First-principles data

crystal, space group, system, theory, remark, surface energy per unit area [J/m2]
WGe2, I4/mmm, "(001) surface, 12.3 Å film", PW91, doubtful: it includes the strain energy of another functional's geometry, 1.4